Calculated properties

RPBE predicts that the (001) ThCr2Si2-type LaCo2Si2 surface has a RPBE activation energy for NH3 dissociation from the gas phase of 0.30 eV, an activation barrier Ea for NH3(ads) dissociation calculated with the RPBE functional of 0.76 eV, a DFT-RPBE transition state energy for dissociative chemisorption of NH3 of 0.30 eV, a RPBE molecular adsorption energy of NH3 of -0.46 eV and a RPBE energy of NH3 fragments coadsorbed on neighboring sites of -0.57 eV.

RPBE gives the (102) NdMgSnSb surface [P4/nmm] (remark: on (102), nearest to Nd and Sn) a RPBE activation energy for NH3 dissociation from the gas phase of 0.27 eV, an activation barrier Ea for NH3(ads) dissociation calculated with the RPBE functional of 1.07 eV, a DFT-RPBE transition state energy for dissociative chemisorption of NH3 of 0.27 eV and a RPBE energy of NH3 fragments coadsorbed on neighboring sites of -0.80 eV.

RPBE predicts that the (0001) surface of TiCuSn [P63mc] has a RPBE activation energy for NH3 dissociation from the gas phase of 0.00 eV, an activation barrier Ea for NH3(ads) dissociation calculated with the RPBE functional of 0.75 eV, a DFT-RPBE transition state energy for dissociative chemisorption of NH3 of -0.09 eV, a RPBE molecular adsorption energy of NH3 of -0.84 eV and a RPBE energy of NH3 fragments coadsorbed on neighboring sites of -0.85 eV.

RPBE predicts that the (110) BaSrSb surface [I4/mmm] (remark: on (110), nearest to Sr) has a RPBE activation energy for NH3 dissociation from the gas phase of 0.30 eV, an activation barrier Ea for NH3(ads) dissociation calculated with the RPBE functional of 0.97 eV, a DFT-RPBE transition state energy for dissociative chemisorption of NH3 of 0.30 eV and a RPBE energy of NH3 fragments coadsorbed on neighboring sites of -1.74 eV.